formula & symmetry & case & method & result \\
\hline
monoclinic TaNbO$_{3}$ & Cm & - & DFT-PBEsol & cell parameter a 11.68 Å; b-axis lattice constant 2.820 Å; length of lattice vector c 7.462 Å \\
hexagonal TaWSe$_{4}$ & P$\bar{6}$m2 & I$_\text{Se}$ (next to 3 Ta), sublattice concentration 1/16 & rev-vdW-DF2 & cell parameter a 3.390 Å; length of lattice vector c 13.12 Å; avg. dopant–NN distance (3 neighbors) 2.834 Å; relative variation of the volume per atom 1.887 % \\
Ruddlesden–Popper Ba$_{3}$Zr$_{2}$O$_{7}$ & - & - & DFT (r2SCAN) & cell parameter a 4.203 Å; length of lattice vector c 21.85 Å \\
trigonal ordered In$_{0.25}$Al$_{0.75}$N & P3m1 & - & DFT-PBE & cell parameter a 3.230 Å; length of lattice vector c 10.54 Å \\
trigonal GaAl$_{5}$N$_{6}$ & P3m1 & - & DFT-PBEsol & cell parameter a 3.126 Å; length of lattice vector c 15.08 Å \\
monoclinic Ga$_{2}$Al$_{3}$P$_{3}$As$_{2}$ & Cm & - & DFT-PBEsol & cell parameter a 12.99 Å; b-axis lattice constant 3.922 Å; length of lattice vector c 9.597 Å \\
orthorhombic ordered In$_{0.75}$Ga$_{0.25}$Te & Cmcm & - & DFT (r2SCAN) & cell parameter a 12.26 Å; b-axis lattice constant 7.011 Å; length of lattice vector c 12.22 Å; ρ$_{calc}$ 5.847 g cm⁻³; average distance from each atom to its closest neighbor 2.853 Å; average distance from Ga to its 4 nearest neighbors 2.660 Å \\
NbSSe & - & nanosheet & DFT-PBEsol & cell parameter a 3.361 Å; thickness between the outermost atoms 3.226 Å \\